Calculated properties

Calculations on a C atom (in a molecule with no bond to the surface; bonded to H, 2 C and Ru; one of 8 alike) of intact adsorbed Ru(EtCp)2 on amorphous HfO2 with 6.7 OH groups/nm² (coverage 0.84 per nm²) with r2SCAN ΔSCF on r2SCAN+rVV10 geometries (remark: not checked against measurements; one small patch, and a learned potential made the glass) yield a core-level C 1s binding-energy shift (relative to C bonded to H, 2 C and Ru in gaseous Ru(EtCp)2, a mean over 8 such atoms) of -0.67 eV, an initial-state part of the C 1s shift (relative to C bonded to H, 2 C and Ru in gaseous Ru(EtCp)2, a mean over 8 such atoms) of 0.23 eV and a final-state (screening) part of the C 1s shift (relative to C bonded to H, 2 C and Ru in gaseous Ru(EtCp)2, a mean over 8 such atoms) of -0.90 eV.
Calculations on a C atom (in C3H9O2Si; bonded to 3 H and Si) of the adsorbed product of the step O-H* + SiMe(OMe)3 → O-SiMe(OMe)2* + MeOH on (101)-oriented α-cristobalite SiO2 with a single-silanol surface concentration of 4.9 × 10¹⁴ cm⁻² (coverage 0.61 per nm²) with HSE06 ΔSCF on r2SCAN+rVV10 geometries (remark: not checked against measurements; the product may have lower forms) yield a core-level C 1s binding-energy shift (relative to C bonded to 3 H and Si in gaseous SiMe(OMe)3) of 0.51 eV.
Calculations on a C atom (in C2H5; bonded to 3 H and C; one of 2 alike) of reacted GaEt3 (split into C2H5Ga (on N) and 2 × C2H5 (on Si)) on bare β-Si3N4(0001) (coverage 0.67 per nm²) with r2SCAN ΔSCF on r2SCAN+rVV10 geometries (remark: not checked against measurements; the surface is metastable, as it has a lower form; other products may be lower) yield a C 1s XPS chemical shift vs. C bonded to 3 H and one C in gaseous TEGa of -0.19 eV, an initial-state part of the C 1s shift (relative to C bonded to 3 H and C in gaseous GaEt3) of 0.92 eV and a final-state contribution to the C 1s core-level binding-energy shift relative to C bonded to 3 H and C in gas-phase GaEt3 of -1.11 eV.
With r2SCAN ΔSCF on r2SCAN+rVV10 geometries, we obtain for a C atom (bonded to 3 H and B, and to Al of the surface) of intact adsorbed BMe3 on bare α-Al2O3(0001) (coverage 0.73 per nm²) (remark: not checked against measurements) a core-level C 1s binding-energy shift (relative to C bonded to 3 H and B in gaseous BMe3) of -0.17 eV, an initial-state part of the C 1s shift (relative to C bonded to 3 H and B in gaseous BMe3) of 1.11 eV and a final-state (screening) part of the C 1s shift (relative to C bonded to 3 H and B in gaseous BMe3) of -1.28 eV.